At the HSE06 level, tetragonal Ca-Au-Cd compound CaAu4Cd2 [I4/mmm, tetragonal] shows a DOS within ~0.2 eV of EF of 0.237 states/eV per atom. At the HSE06 level, the (11-20) rhombohedral Ba-Ag-Cu compound Ba2AgCu surface [R3m, rhombohedral] (9.2 Å thick film) shows a DOS within ~0.2 eV of EF of 0.562 states/eV per atom. At the PBEsol level, the (10-10) hexagonal Mg-Ga compound Mg2Ga surface [P-62m, hexagonal] (13.4 Å thick film) shows a DOS within ~0.2 eV of EF of 0.343 states/eV per atom. According to PBEsol, the (11-20) surface of Co3NiCu3 [R3m] (4.9 Å film) has a DOS within ~0.2 eV of EF of 1.054 states/eV per atom and a highest spin moment of any atom of 1.890 μB. At the HSE06 level, the (110) tetragonal Au-Sn compound Au2Sn surface [I4/mmm, tetragonal] (13.1 Å thick film) (remark: doubtful) shows a DOS within ~0.2 eV of EF of 0.321 states/eV per atom. At the WC level, a (001) film of TaMo (about 11 Å thick ({110} on the underlying cubic axes), with W for the outermost Ta) shows a DOS within ~0.2 eV of EF of 0.633 states/eV per atom. According to BEEF-vdW, the (001) tetragonal Ti-Sn compound Ti2Sn surface [I4/mmm, tetragonal] (13.5 Å thick film) has a DOS within ~0.2 eV of EF of 1.917 states/eV per atom. According to r2SCAN, the (110) cubic Cu-Zn-Bi compound CuZnBi surface [F-43m, cubic] (6.6 Å thick film) has a DOS within ~0.2 eV of EF of 0.274 states/eV per atom. At the HSE06 level, the (110) tetragonal Sc-Hf-In compound Sc2HfIn3 surface [P4/mmm, tetragonal] (6.7 Å thick film) shows a DOS within ~0.2 eV of EF of 0.635 states/eV per atom. At the r2SCAN level, the (110) tetragonal V-W-Cr compound V5W4Cr surface [P4/mmm, tetragonal] (8.5 Å thick film) shows a DOS within ~0.2 eV of EF of 0.896 states/eV per atom. According to PBEsol, the (001) orthorhombic Y-Al compound Y2Al surface [Pnma, orthorhombic] (4.7 Å thick film) (remark: doubtful: the average over energy may be far from the value at the Fermi level itself, and can even change the other way) has a DOS within ~0.2 eV of EF of 1.202 states/eV per atom. According to r2SCAN+D3(BJ)-ATM, the (110) monoclinic Br4F2Rb2Ta surface [C2/m, monoclinic] (17.8 Å thick film) has a DOS within ~0.2 eV of EF of 0.515 states/eV per atom.